First-principles data

- Si3C2Ge [Cm], -0.75% biaxial strain in the (001) plane: DFT-r2SCAN longest Si–neighbour distance in the first coordination sphere 1.970 angstrom, strain perpendicular to the (001) plane 0.586 %
- SiO2 (silica) [Fddd], biaxially strained by -0.5% in the (001) plane: DFT-PBEsol longest Si–neighbour distance in the first coordination sphere 1.626 angstrom, strain perpendicular to the (001) plane 0.583 %
- TaW3GeSi7 [Cm], +1.5% [010] uniaxial strain: DFT-r2SCAN longest Si–neighbour distance in the first coordination sphere 2.699 angstrom, average lateral strain -0.379 %
- Ge2SiC [Pmm2]: DFT-PBEsol longest Si–neighbour distance in the first coordination sphere 2.343 angstrom
- SnSi3O8 [C2], biaxially strained by -2% in the (001) plane: DFT-PBE longest Si–neighbour distance in the first coordination sphere 1.641 angstrom, strain perpendicular to the (001) plane 0.271 %
- GeSiO4 [Cc], biaxially strained by -0.8% in the (001) plane: DFT-PBE longest Si–neighbour distance in the first coordination sphere 1.639 angstrom, strain perpendicular to the (001) plane 0.306 %
- SiGe [Ama2], +0.8% uniaxial strain along [100]: DFT-r2SCAN longest Si–neighbour distance in the first coordination sphere 2.420 angstrom, average lateral strain -0.148 %
- HfPtSi2 [Pmn2_1], biaxially strained by -3% in the (100) plane: DFT-PBE longest Si–neighbour distance in the first coordination sphere 2.837 angstrom, strain perpendicular to the (100) plane 3.600 %
- Al2GeSiO7 [Cm], biaxially strained by -1.5% in the (001) plane: DFT-PBEsol longest Si–neighbour distance in the first coordination sphere 1.691 angstrom, strain perpendicular to the (001) plane 1.189 %
- GeSi2N4 [P2_1/m], biaxially strained by -2% in the (001) plane: DFT-PBEsol longest Si–neighbour distance in the first coordination sphere 1.739 angstrom, strain perpendicular to the (001) plane 1.551 %
- ZrTiSi4 [F222]: DFT-PBE longest Si–neighbour distance in the first coordination sphere 3.321 angstrom
- orthorhombic SiSe2 [Ibam], -1.5% biaxial strain in the (001) plane: r2SCAN+D3(BJ) longest Si–neighbour distance in the first coordination sphere 2.280 angstrom, strain perpendicular to the (001) plane 0.061 %
- TiTaSiGe [Pmm2], -1% uniaxial strain along [010]: DFT-r2SCAN longest Si–neighbour distance in the first coordination sphere 2.719 angstrom, average lateral strain 0.295 %
- TaWMo2Si8 [Cmm2], at 3 GPa: DFT-PBEsol longest Si–neighbour distance in the first coordination sphere 2.640 angstrom, (V − V0)/V0 -1.354 %
- Si2GeO6 [C222], +0.8% uniaxial strain along [100]: DFT-PBEsol longest Si–neighbour distance in the first coordination sphere 1.621 angstrom, average lateral strain -0.282 %
- SiSn [Pmma], biaxially strained by -2.4% in the (100) plane: DFT-PBEsol longest Si–neighbour distance in the first coordination sphere 2.551 angstrom, strain perpendicular to the (100) plane 1.617 %
- SnSi4Ge11 [Pm], biaxially strained by +1% in the (010) plane: DFT-r2SCAN longest Si–neighbour distance in the first coordination sphere 2.575 angstrom, strain perpendicular to the (010) plane -0.400 %
- TiVSi4 [F222], biaxially strained by +2% in the (100) plane: DFT-r2SCAN longest Si–neighbour distance in the first coordination sphere 2.814 angstrom, strain perpendicular to the (100) plane -0.634 %
- SnSi5 [C2/m], biaxially strained by +1.5% in the (100) plane: DFT (LDA) longest Si–neighbour distance in the first coordination sphere 2.582 angstrom, strain perpendicular to the (100) plane -0.757 %
- SnSi2Ge3 [Imm2]: DFT (LDA) longest Si–neighbour distance in the first coordination sphere 2.410 angstrom
- HfTiSi4 [Amm2], +1.5% uniaxial strain along [100]: DFT-PBEsol longest Si–neighbour distance in the first coordination sphere 2.772 angstrom, average lateral strain -0.409 %
- SnSiO4 [C2], biaxially strained by +2.4% in the (010) plane: DFT-PBE longest Si–neighbour distance in the first coordination sphere 1.637 angstrom, strain perpendicular to the (010) plane -1.199 %
- Pd2Ni2SiGe3 [Pm], +3% [100] uniaxial strain: DFT-r2SCAN longest Si–neighbour distance in the first coordination sphere 2.734 angstrom, average lateral strain -1.157 %
- Pt2GeSi [Pmn2_1]: DFT-PBEsol longest Si–neighbour distance in the first coordination sphere 2.604 angstrom